DFT results

According to DFT-PBE, neutral bromine on the arsenic site (site 2 of 2) in As2Br3Cu6P3 [R3, rhombohedral] (pure-element reservoirs, 28-atom supercell) has a ΔEf of 0.59 eV.
At the PBE+D3(BJ) level, Sn substituting for Sb in B2SbAs [P-4m2] (1 in 8) (remark: doubtful: it includes the strain energy of another functional's geometry) shows a ΔE_sub of 0.58 eV.